BiO₂ScTe (space group I4mm, no. 107), (110) in-plane biaxial strain of -1% / PBEsol / strain normal to the (110) plane: 0.544 %
stannite-type copper manganese tin sulfide, (110) in-plane biaxial strain of +1% / PBEsol / strain normal to the (110) plane: -0.896 %
Ag₄GdLaSn₄ (space group P4mm, no. 99), (110) in-plane biaxial strain of +2% / PBEsol / strain normal to the (110) plane: -1.696 %
InGa2P3 (space group I-4m2), +2.25% biaxial strain in the (110) plane / PBEsol / strain normal to the (110) plane: -2.247 %
AlB₃N₄ (space group P4̄m2, no. 115), (110) in-plane biaxial strain of +3% / r²SCAN / strain normal to the (110) plane: -1.990 %
O₆Pb₂SnTi (space group I4/m, no. 87), (110) in-plane biaxial strain of -0.5% / LDA / strain normal to the (110) plane: 0.424 %
anatase titanium dioxide (space group I4₁/amd, no. 141), (110) in-plane biaxial strain of -1% / PBEsol / strain normal to the (110) plane: 1.094 %
Ge₃Sn (space group P4̄m2, no. 115), (110) in-plane biaxial strain of -1% / PBEsol / strain normal to the (110) plane: 0.867 %
O₁₂Pb₂SnSr₂Ti₂Zr (space group I4mm, no. 107), (110) in-plane biaxial strain of -3% / PBEsol / strain normal to the (110) plane: 2.161 %
CrN₂Ti (space group P4/mmm, no. 123), (110) in-plane biaxial strain of +1.2% / PBEsol / strain normal to the (110) plane: -0.512 %
In8PAs7 (space group I-42m), +0.75% biaxial strain in the (110) plane / PBEsol / strain normal to the (110) plane: -0.571 %
ThCr2Si2-type Ba122, (110) in-plane biaxial strain of -1.5% / PBE (remark: doubtful) / strain normal to the (110) plane: 0.936 %
Ga2AlP3 (space group I-4m2), +2% biaxial strain in the (110) plane / PBEsol / strain normal to the (110) plane: -1.916 %
La₂NiO₁₀Ti₃ (space group I4̄m2, no. 119), (110) in-plane biaxial strain of -1.5% / PBEsol / strain normal to the (110) plane: 1.081 %
Cu₃Li (space group I4/mmm, no. 139), (110) in-plane biaxial strain of -0.5% / PBE / strain normal to the (110) plane: 0.389 %
HfO₆Sr₂Ti (space group P4/mmm, no. 123), (110) in-plane biaxial strain of +4.5% / PBEsol / strain normal to the (110) plane: -1.949 %